DFT results

At the BEEF-vdW level, 2H-silver aluminate shows a ΔH<sub>f</sub> of -2.0 eV per atom.

According to optB88-vdW, orthorhombic CrIr<sub>5</sub> (Cmmm) has an electronic DOS in a window of about ±0.2 eV centered on the Fermi energy of 0.786 states/eV per atom, a spin polarization around the Fermi energy of 21.45 % and a maximum local spin moment of 1.413 Bohr magnetons.